* cubic LaTi<sub>7</sub>N<sub>8</sub> in Fm-3m, cubic: DFT (r2SCAN) volume per atom 10.5 Å^3/atom
* orthorhombic Rb<sub>2</sub>InAsTe in Pbcm, orthorhombic: r2SCAN+rVV10 ρ 4.20 g/cc, atomization energy per atom 2.77 eV atom⁻¹
* triclinic Hf<sub>2</sub>Ta<sub>4</sub>Rh<sub>5</sub>Ir<sub>2</sub>Sb<sub>7</sub>(100) surface in P1, triclinic: DFT (r2SCAN) surface energy 1.68 J/m^2
* Sc10Mg5B12F3 in P31m: DFT (r2SCAN) (remark: the magnetic order is undecided) magnetic moment 0.02 μB per atom
* tetragonal LuScPd in I4<sub>1</sub>22, tetragonal, hydrogen in an interstitial position: DFT (r2SCAN) binding energy of an extra hydrogen atom to the host lattice 0.83 eV, relaxation volume of one H interstitial 0.2 Å³, net cell magnetic moment change ΔM for one added H atom 0.00 Bohr magnetons
* orthorhombic ThNiH<sub>3</sub> in Cmcm, orthorhombic: DFT (r2SCAN) calculated E<sub>g</sub> 0.00 eV
* Ti2TaC3 in P-3m1: DFT (r2SCAN) weighted surface energy of the Wulff shape 1.68 J/m^2, area fraction of the dominant facet family in the Wulff shape 100 %, flatness of the equilibrium crystal shape 1, equilibrium crystal shape (ECS) elongation 1, sphericity of the Wulff shape 0.81, 5 nm particle formation energy -0.766 eV atom⁻¹
* La2O2Te in I4/mmm, (105) surface: DFT (r2SCAN) surface energy 0.76 J/m^2
* monoclinic HgGaF<sub>5</sub> in C2/c, monoclinic: r2SCAN+rVV10 calculated minimum direct band gap 3.06 eV
* triclinic ZnGa<sub>2</sub>TeSe<sub>3</sub> in P1, triclinic: hybrid DFT (HSE06) calculated E<sub>g</sub> 2.19 eV
* orthorhombic AgHg<sub>2</sub>BS<sub>4</sub> in Pmn2<sub>1</sub>, orthorhombic: derived from a search for surface states (r2SCAN) (remark: may differ on a face or cut of like energy) semilocal E<sub>g</sub>(surface)/E<sub>g</sub>(bulk) 100 %
* rhombohedral BaHf<sub>2</sub>TiN<sub>4</sub> in R-3m, rhombohedral: DFT (r2SCAN) ΔE<sub>f</sub> -1.65 eV atom⁻¹